harmonic transition-state theory on optB88-vdW//rev-vdW-DF2 run on the reaction SiHF3* → SiHF2* + F* on Si-terminated Mo5Si3(110) (remark: the same calculation in rev-vdW-DF2 missed its lab check on barriers) finished: log10 of the rate constant of the forward reaction in s⁻¹ at 200 °C = 1.7, log10 of the rate constant of the forward reaction in s⁻¹ at 300 °C = 3.4, log10 of the rate constant of the forward reaction in s⁻¹ at 400 °C = 4.6, log₁₀(k_−1/s⁻¹), reverse step, per site with θ = 1 for each reacting adsorbate, T = 300 °C = -1.8, log10 of the reaction probability per gas-surface collision at 300 °C = -9.4
harmonic transition-state theory on RPBE//rev-vdW-DF2 run on SiH₃N(CH₃)₂* → SiH₂N(CH₃)₂* + H* elementary reaction on Si-terminated IrSi ((011) facet, axes b < a < c) with an Ir precoverage of 19.1 per nm², 1.57 nm² of surface per periodic cell (remark: it may split as it lands; the saddle is mainly another motion than the bond's breaking; may be too fast, as any rise to the separated fragments isn't counted) finished: log10 of the rate constant of the forward reaction in s⁻¹ at 200 °C = 11.2, log10 of the rate constant of the forward reaction in s⁻¹ at 300 °C = 11.4, log10 of the rate constant of the forward reaction in s⁻¹ at 400 °C = 11.5
harmonic transition-state theory on r2SCAN+rVV10//rev-vdW-DF2 run on the reaction (CH3)3CNH2* → CH3C(CH2)(CH3)NH2* + H* on Ru(0001) precovered with 2.9 CH2CHCH2 per nm², 1.02 nm² cell (remark: the same calculation in rev-vdW-DF2 missed its lab check on clean surfaces' barriers; may be too fast, as any rise to the separated fragments isn't counted) finished: log10 of the rate constant of the forward reaction in s⁻¹ at 200 °C = 6.2, log10 of the rate constant of the forward reaction in s⁻¹ at 300 °C = 7.3, log10 of the rate constant of the forward reaction in s⁻¹ at 400 °C = 8.0
harmonic transition-state theory on optB88-vdW//rev-vdW-DF2 run on the reaction Rh(cyclo[CCHCHCHCH])* → Rh* + cyclo[CCHCHCHCH]* on Rh(211) (remark: the same calculation in rev-vdW-DF2 missed its lab check on barriers; an adsorbate's ring lies on the surface, and has nearly left its metal) finished: log10 of the rate constant of the forward reaction in s⁻¹ at 200 °C = 3.2, log10 of the rate constant of the forward reaction in s⁻¹ at 300 °C = 4.9, log10 of the rate constant of the forward reaction in s⁻¹ at 400 °C = 6.2
harmonic transition-state theory on rev-vdW-DF2 run on elementary step SiH₂Cl₂* → SiH₂Cl* + Cl* on the Si termination of NbSi₂(10-12) at 16.9 nm⁻² Nb precoverage, 1.53 nm² of surface per periodic cell (remark: this method missed its lab check on clean surfaces' barriers; the surface itself rearranges; an adsorbed state may be short-lived; it may split as it lands; the layer has a lower arrangement that the search missed; the layer is metastable; further bonds break past the saddle) finished: log10 of the rate constant of the forward reaction in s⁻¹ at 200 °C = 12.6, log10 of the rate constant of the forward reaction in s⁻¹ at 300 °C = 12.6, log10 of the rate constant of the forward reaction in s⁻¹ at 400 °C = 12.6
harmonic transition-state theory on optB88-vdW//rev-vdW-DF2 run on reaction HfI₂* + H* → HfI* + HI* on the Hf/N-terminated HfN(100) surface (remark: the same calculation in rev-vdW-DF2 missed its lab check on barriers; freeing the products takes more than this barrier; a reactant or product has no intact minimum) finished: log10 of the forward rate constant in s⁻¹ at 200 °C, per site at unit coverages = -19.2, log10 of the forward rate constant in s⁻¹ at 300 °C, per site at unit coverages = -13.5, log10 of the forward rate constant in s⁻¹ at 400 °C, per site at unit coverages = -9.5
harmonic transition-state theory on r2SCAN+rVV10//rev-vdW-DF2 run on CH₂CCHCCH* dissociation to CHCCHCCH* + H* at the (100) surface of iridium (remark: the same calculation in rev-vdW-DF2 missed its lab check on barriers) finished: log10 of the rate constant of the forward reaction in s⁻¹ at 200 °C = 8.6, log10 of the rate constant of the forward reaction in s⁻¹ at 300 °C = 9.4, log10 of the rate constant of the forward reaction in s⁻¹ at 400 °C = 9.9, log₁₀(k_−1/s⁻¹), reverse step, per site with θ = 1 for each reacting adsorbate, T = 300 °C = 6.6, log10 of the reaction probability per gas-surface collision at 300 °C = 0.0
harmonic transition-state theory on optB88-vdW//rev-vdW-DF2 run on reaction Cu(cod)* → Cu* + cod* on Al/Cu-terminated η2-CuAl(001) (axes b < c < a), cod: 1,5-cyclooctadiene (remark: the same calculation in rev-vdW-DF2 missed its lab check on barriers) finished: log10 of the rate constant of the forward reaction in s⁻¹ at 200 °C = 5.7, log10 of the rate constant of the forward reaction in s⁻¹ at 300 °C = 7.0, log10 of the rate constant of the forward reaction in s⁻¹ at 400 °C = 7.9, log₁₀(k_−1/s⁻¹), reverse step, per site with θ = 1 for each reacting adsorbate, T = 300 °C = 6.0
harmonic transition-state theory on optB88-vdW//rev-vdW-DF2 run on reaction Co(tmeda)Cl2* → CoCl2* + tmeda* on Co/Si-terminated CoSi(100) precovered with 6.4 Cl per nm², 1.56 nm² cell, tmeda: tetramethylethylenediamine (remark: the same calculation in rev-vdW-DF2 missed its lab check on clean surfaces' barriers; the barrier may be far too high, as the path may not begin at the reactant's lowest pose; only an estimate, as no saddle converged; may be too fast, as any rise to the separated fragments isn't counted) finished: log10 of the rate constant of the forward reaction in s⁻¹ at 200 °C = 4.1, log10 of the rate constant of the forward reaction in s⁻¹ at 300 °C = 5.7, log10 of the rate constant of the forward reaction in s⁻¹ at 400 °C = 6.8
harmonic transition-state theory on rev-vdW-DF2 run on reaction SiH3CH3* → CH3* + SiH3* on Si-terminated CoSi2(111) precovered with 1.3 iPr-amd per nm², 1.49 nm² cell, iPr-amd: N,N'-diisopropylacetamidinate (remark: this method missed its lab check on clean surfaces' barriers) finished: log10 of the rate constant of the forward reaction in s⁻¹ at 200 °C = -8.1, log10 of the rate constant of the forward reaction in s⁻¹ at 300 °C = -4.9, log10 of the rate constant of the forward reaction in s⁻¹ at 400 °C = -2.6, log₁₀(k_−1/s⁻¹), reverse step, per site with θ = 1 for each reacting adsorbate, T = 300 °C = -7.2, base-10 logarithm of the reaction probability per incident gas molecule at 300 °C, if not blocked by the layer = -17.4
harmonic transition-state theory on r2SCAN+rVV10//rev-vdW-DF2 run on reaction Ni(tmeda)Cl2* + Al(N(CH3)2)2* → Ni(tmeda)Cl* + Al(N(CH3)2)2Cl* on Al-terminated NiAl(100), tmeda: tetramethylethylenediamine (remark: the same calculation in rev-vdW-DF2 missed its lab check on barriers; the barrier may be far too high, as the path may not begin at the reactant's lowest pose) finished: log10 of the forward rate constant in s⁻¹ at 200 °C, per site at unit coverages = -1.5, log10 of the forward rate constant in s⁻¹ at 300 °C, per site at unit coverages = 1.2, log10 of the forward rate constant in s⁻¹ at 400 °C, per site at unit coverages = 3.1, log₁₀(k_−1/s⁻¹), reverse step, per site with θ = 1 for each reacting adsorbate, T = 300 °C = -2.1
harmonic transition-state theory on optB88-vdW//rev-vdW-DF2 run on AlBr₂Cl* dissociation to AlBr₂* + Cl* on the (110) face of Al-terminated D0₂₃ (ZrAl3-type) ZrAl₃ (remark: the same calculation in rev-vdW-DF2 missed its lab check on barriers) finished: log10 of the rate constant of the forward reaction in s⁻¹ at 200 °C = 11.7, log10 of the rate constant of the forward reaction in s⁻¹ at 300 °C = 11.9, log10 of the rate constant of the forward reaction in s⁻¹ at 400 °C = 12.0, log₁₀(k_−1/s⁻¹), reverse step, per site with θ = 1 for each reacting adsorbate, T = 300 °C = 11.2, log10 of the reaction probability per gas-surface collision at 300 °C = 0.0
harmonic transition-state theory on rev-vdW-DF2 run on reaction NiH(tmeda)Cl* → Ni(tmeda)Cl* + H* on Ni(111), tmeda: tetramethylethylenediamine (remark: this method missed its lab check on barriers) finished: log10 of the rate constant of the forward reaction in s⁻¹ at 200 °C = 9.9, log10 of the rate constant of the forward reaction in s⁻¹ at 300 °C = 10.4, log10 of the rate constant of the forward reaction in s⁻¹ at 400 °C = 10.8, log₁₀(k_−1/s⁻¹), reverse step, per site with θ = 1 for each reacting adsorbate, T = 300 °C = 11.2
harmonic transition-state theory on r2SCAN+rVV10//rev-vdW-DF2 run on reaction WF₆* + H* → WF₅* + HF* on the W(110) surface (remark: the same calculation in rev-vdW-DF2 missed its lab check on barriers; an adsorbed state has a lower form, perhaps behind a barrier; only an estimate, as no saddle converged; further bonds break past the saddle) finished: log10 of the forward rate constant in s⁻¹ at 200 °C, per site at unit coverages = 3.8, log10 of the forward rate constant in s⁻¹ at 300 °C, per site at unit coverages = 5.4, log10 of the forward rate constant in s⁻¹ at 400 °C, per site at unit coverages = 6.5
harmonic transition-state theory on r2SCAN+rVV10//rev-vdW-DF2 run on reaction Sc(N(CH3)2)* → Sc* + N(CH3)2* on Sc/Si-terminated ScSi(010) (axes c < a < b) (remark: the same calculation in rev-vdW-DF2 missed its lab check on barriers; only an estimate, as no saddle converged) finished: log10 of the rate constant of the forward reaction in s⁻¹ at 200 °C = 0.3, log10 of the rate constant of the forward reaction in s⁻¹ at 300 °C = 2.3, log10 of the rate constant of the forward reaction in s⁻¹ at 400 °C = 3.8, log₁₀(k_−1/s⁻¹), reverse step, per site with θ = 1 for each reacting adsorbate, T = 300 °C = 11.2
harmonic transition-state theory on RPBE//rev-vdW-DF2 run on splitting of adsorbed Si₂H₆ into adsorbed SiH₃SiH₂ and one hydrogen adatom on the silicon-terminated (210) face of TiSi (axis lengths b < c < a) (remark: an adsorbate has partly split; the barrier may be far too high, as the path may not begin at the reactant's lowest pose; no saddle, as the path falls straight to the products) finished: log10 of the rate constant of the forward reaction in s⁻¹ at 400 °C = 10.4
harmonic transition-state theory on optB88-vdW//rev-vdW-DF2 run on the reaction Si2H6* → SiH3SiH2* + H* on Si-terminated tetragonal MoSi2(112) precovered with 1.8 C6H6 per nm², 1.65 nm² cell (remark: the same calculation in rev-vdW-DF2 missed its lab check on clean surfaces' barriers; DFT didn't follow the whole path) finished: log10 of the rate constant of the forward reaction in s⁻¹ at 200 °C = 7.4, log10 of the rate constant of the forward reaction in s⁻¹ at 300 °C = 8.1, log10 of the rate constant of the forward reaction in s⁻¹ at 400 °C = 8.6, base-10 logarithm of the reaction probability per incident gas molecule at 300 °C, if not blocked by the layer = -1.9
harmonic transition-state theory on optB88-vdW//rev-vdW-DF2 run on Co(tmeda)Cl₂* + Si* -> Co(tmeda)Cl* + SiCl* on the (0001) surface of cobalt, tmeda: tetramethylethylenediamine (remark: the same calculation in rev-vdW-DF2 missed its lab check on barriers; a bond is so stretched that an adsorbate may be little more than its pieces; close to its periodic image, so may depend on the cell's size; only an estimate, as no saddle converged; further bonds break past the saddle) finished: log10 of the forward rate constant in s⁻¹ at 200 °C, per site at unit coverages = 8.4, log10 of the forward rate constant in s⁻¹ at 300 °C, per site at unit coverages = 9.2, log10 of the forward rate constant in s⁻¹ at 400 °C, per site at unit coverages = 9.8
harmonic transition-state theory on optB88-vdW//rev-vdW-DF2 run on the reaction MoOF4* → MoOF3* + F* on Mo(110) precovered with 14.3 Zn per nm², 1.12 nm² cell (remark: the same calculation in rev-vdW-DF2 missed its lab check on clean surfaces' barriers; DFT didn't follow the whole path; may be too fast, as any rise to the separated fragments isn't counted) finished: log10 of the rate constant of the forward reaction in s⁻¹ at 200 °C = 5.8, log10 of the rate constant of the forward reaction in s⁻¹ at 300 °C = 7.1, log10 of the rate constant of the forward reaction in s⁻¹ at 400 °C = 8.0, log10 of the reaction probability per gas-surface collision at 300 °C = 0.0
harmonic transition-state theory on optB88-vdW//rev-vdW-DF2 run on the reaction SiCl4* → SiCl3* + Cl* on Si-terminated ZrSi2(021) (axes c < a < b) (remark: the same calculation in rev-vdW-DF2 missed its lab check on barriers; DFT didn't follow the whole path) finished: log10 of the rate constant of the forward reaction in s⁻¹ at 200 °C = 8.9, log10 of the rate constant of the forward reaction in s⁻¹ at 300 °C = 9.5, log10 of the rate constant of the forward reaction in s⁻¹ at 400 °C = 9.9, log₁₀(k_−1/s⁻¹), reverse step, per site with θ = 1 for each reacting adsorbate, T = 300 °C = -4.4, log10 of the reaction probability per gas-surface collision at 300 °C = -2.5
harmonic transition-state theory on rev-vdW-DF2 run on the reaction Al(CH3)3* + RuCl2(CO)3* → Al(CH3)3Cl* + RuCl(CO)3* on Al/Ru-terminated RuAl(110) (remark: this method missed its lab check on barriers; only an estimate, as no saddle converged) finished: log10 of the forward rate constant in s⁻¹ at 200 °C, per site at unit coverages = -30.3, log10 of the forward rate constant in s⁻¹ at 300 °C, per site at unit coverages = -22.5, log10 of the forward rate constant in s⁻¹ at 400 °C, per site at unit coverages = -17.1, log₁₀(k_−1/s⁻¹), reverse step, per site with θ = 1 for each reacting adsorbate, T = 300 °C = -22.1
harmonic transition-state theory on rev-vdW-DF2 run on splitting of adsorbed SiI₃N(CH₃)₂ into adsorbed SiI₂N(CH₃)₂ and one iodine adatom on the silicon-terminated (210) face of HfSi (axis lengths b < c < a) (remark: this method missed its lab check on barriers; an adsorbate has partly split; it probably has a faster way to split; further bonds break past the saddle) finished: log10 of the rate constant of the forward reaction in s⁻¹ at 200 °C = 11.3, log10 of the rate constant of the forward reaction in s⁻¹ at 300 °C = 11.6, log10 of the rate constant of the forward reaction in s⁻¹ at 400 °C = 11.8
harmonic transition-state theory on r2SCAN+rVV10//rev-vdW-DF2 run on reaction Al(N(CH3)2)2(Me-amd)* → Al(N(CH3)2)(Me-amd)* + N(CH3)2* on Al-terminated Ni2Al3(10-11), Me-amd: N,N'-dimethylacetamidinate (remark: the same calculation in rev-vdW-DF2 missed its lab check on barriers; the barrier may be far too high, as the path may not begin at the reactant's lowest pose) finished: log10 of the rate constant of the forward reaction in s⁻¹ at 200 °C = 5.3, log10 of the rate constant of the forward reaction in s⁻¹ at 300 °C = 7.1, log10 of the rate constant of the forward reaction in s⁻¹ at 400 °C = 8.3, log₁₀(k_−1/s⁻¹), reverse step, per site with θ = 1 for each reacting adsorbate, T = 300 °C = 3.2, log10 of the reaction probability per gas-surface collision at 300 °C = 0.0
harmonic transition-state theory on RPBE//rev-vdW-DF2 run on the reaction Ta(CH3O)4(NH)* → Ta(CH3OH)(CH3O)3N* on N-terminated ε-TaN(10-11) finished: log10 of the rate constant of the forward reaction in s⁻¹ at 200 °C = 2.7, log10 of the rate constant of the forward reaction in s⁻¹ at 300 °C = 4.7, log10 of the rate constant of the forward reaction in s⁻¹ at 400 °C = 6.1, log10 k_r (s⁻¹) for the reverse reaction at 300 °C = 5.3